Computed values

glassy Co₇₃Zr₉Ge₁₃B₅ by DFT (r2SCAN) (remark: a learned potential made the glass; this method failed its lab check) -> vibrational thermal conductivity κ_vib (300 K) 0.84 W/mK
amorphous Fe81B11Co8 by DFT (r2SCAN) (remark: a learned potential made the glass; this method failed its lab check) -> vibrational thermal conductivity κ_vib (300 K) 0.96 W/mK
glassy Fe₆₂Co₁₂Si₁₀B₁₆ by DFT (r2SCAN) (remark: a learned potential made the glass; this method failed its lab check) -> vibrational thermal conductivity κ_vib (300 K) 0.90 W/mK
amorphous Fe77B14P9 by DFT (r2SCAN) (remark: a learned potential made the glass; this method failed its lab check) -> vibrational thermal conductivity κ_vib (300 K) 0.89 W/mK